First-principles data

Crystal & Symmetry & Case & Functional & Remark & Result \\
\hline
alpha-alumina & - & Si at the O position (Si_O) & r2SCAN & - & distance from the Si atom to its nearest neighbour, O (charge +6) 1.76 Å; displacement of the Si atom from the lattice site (charge +6) 1.96 Å; distance from the Si atom to its nearest neighbour, O (charge +4) 1.63 Å; displacement of the Si atom from the lattice site (charge +4) 1.20 Å; distance from the Si atom to its nearest neighbour, O (charge +3) 1.68 Å; displacement of the Si atom from the lattice site (charge +3) 1.13 Å \\
indium gallium zinc oxide & R3m & Si at the In position (Si_In) & DD-RSH-CAM & - & distance from the Si atom to its nearest neighbour, O (charge +1) 1.85 Å; displacement of the Si atom from the lattice site (charge +1) 0.01 Å \\
hafnium oxide & Pca2₁ & Si interstitial (Siᵢ) & DD-RSH-CAM & - & distance from the Si atom to its nearest neighbour, O (charge +4) 1.75 Å; distance from the Si atom to its nearest neighbour, O (charge +2) 1.65 Å; distance from the Si atom to its nearest neighbour, O (charge 0) 1.69 Å; distance from the Si atom to its nearest neighbour, O (charge -2) 1.75 Å \\
cassiterite (tin dioxide) & - & Si interstitial (Siᵢ) & r2SCAN & - & distance from the Si atom to its nearest neighbour, O (charge +4) 1.72 Å; distance from the Si atom to its nearest neighbour, O (charge +3) 1.73 Å \\
YAG (YAG) & Ia-3d & Si at the O position (Si_O) & DD-RSH-CAM & - & distance from the Si atom to its nearest neighbour, O (charge +6) 1.63 Å; displacement of the Si atom from the lattice site (charge +6) 2.41 Å; distance from the Si atom to its nearest neighbour, O (charge +4) 1.67 Å; displacement of the Si atom from the lattice site (charge +4) 1.62 Å; distance from the Si atom to its nearest neighbour, O (charge +2) 1.68 Å; displacement of the Si atom from the lattice site (charge +2) 1.38 Å \\
HZO & P2₁ & Si at the O position (Si_O), an ordered alloy, on the 2a site with 2 Zr + 1 Hf + 1 O neighbours at a mean 2.21 Å & HSE06 & - & distance from the Si atom to its nearest neighbour, O (charge +6) 1.75 Å; displacement of the Si atom from the lattice site (charge +6) 2.34 Å; distance from the Si atom to its nearest neighbour, O (charge +2) 1.72 Å; displacement of the Si atom from the lattice site (charge +2) 1.14 Å; distance from the Si atom to its nearest neighbour, O (charge +1) 1.81 Å; displacement of the Si atom from the lattice site (charge +1) 1.06 Å \\
ZrO2 & Pca21 & Si on O's site, on the 4a site with 3 Zr + 1 O neighbours at a mean 2.23 Å & HSE06 & - & distance from the Si atom to its nearest neighbour, O (charge +4) 1.68 Å; displacement of the Si atom from the lattice site (charge +4) 1.74 Å; distance from the Si atom to its nearest neighbour, O (charge +2) 1.72 Å; displacement of the Si atom from the lattice site (charge +2) 1.16 Å; distance from the Si atom to its nearest neighbour, O (charge 0) 1.78 Å; displacement of the Si atom from the lattice site (charge 0) 0.93 Å \\
cubic Y2O3 & Ia-3 & interstitial Si & DD-RSH-CAM & - & distance from the Si atom to its nearest neighbour, O (charge +4) 1.61 Å; distance from the Si atom to its nearest neighbour, O (charge +3) 1.60 Å; distance from the Si atom to its nearest neighbour, O (charge +2) 1.69 Å; distance from the Si atom to its nearest neighbour, O (charge 0) 1.70 Å; distance from the Si atom to its nearest neighbour, O (charge -2) 1.72 Å \\
corundum-type gallium oxide & - & Si at the O position (Si_O) & HSE06 & this charge state isn't settled & distance from the Si atom to its nearest neighbour, O (charge +6) 1.78 Å; displacement of the Si atom from the lattice site (charge +6) 2.05 Å; distance from the Si atom to its nearest neighbour, O (charge +4) 1.75 Å; displacement of the Si atom from the lattice site (charge +4) 2.16 Å; distance from the Si atom to its nearest neighbour, O (charge +2) 1.70 Å; displacement of the Si atom from the lattice site (charge +2) 1.25 Å \\
α-quartz germanium dioxide & - & Si interstitial (Siᵢ) & r2SCAN & the guest may have taken a host atom's site; this charge state isn't settled & distance from the Si atom to its nearest neighbour, O (charge +4) 1.58 Å; distance from the Si atom to its nearest neighbour, O (charge +3) 1.61 Å; distance from the Si atom to its nearest neighbour, O (charge +2) 1.59 Å \\
ceria (CeO₂) & Fm-3m & Si at the Ce position (Si_Ce) & HSE06 & - & distance from the Si atom to its nearest neighbour, O (charge +4) 1.64 Å; displacement of the Si atom from the lattice site (charge +4) 0.52 Å; distance from the Si atom to its nearest neighbour, O (charge +3) 1.66 Å; displacement of the Si atom from the lattice site (charge +3) 0.86 Å; distance from the Si atom to its nearest neighbour, O (charge 0) 1.64 Å; displacement of the Si atom from the lattice site (charge 0) 0.98 Å \\
zeta-niobium pentoxide & - & Si at the Nb position (Si_Nb) & r2SCAN & - & distance from the Si atom to its nearest neighbour, O (charge +3) 1.62 Å; displacement of the Si atom from the lattice site (charge +3) 1.63 Å; distance from the Si atom to its nearest neighbour, O (charge -1) 1.74 Å; displacement of the Si atom from the lattice site (charge -1) 0.21 Å \\
rutile (titanium dioxide) & - & Si at the Ti position (Si_Ti) & DD-RSH-CAM & - & distance from the Si atom to its nearest neighbour, O (charge +2) 1.69 Å; displacement of the Si atom from the lattice site (charge +2) 0.28 Å; distance from the Si atom to its nearest neighbour, O (charge +1) 1.76 Å; displacement of the Si atom from the lattice site (charge +1) 0.15 Å; distance from the Si atom to its nearest neighbour, O (charge 0) 1.80 Å; displacement of the Si atom from the lattice site (charge 0) 0.00 Å \\